According to HSE, Mo2RhCo (Pmmm, #47) (+3.6% strain along the [001] axis, no transverse cell relaxation) (remark: without LO-TO splitting) has a highest-frequency Γ mode without LO–TO splitting of 222 cm^-1.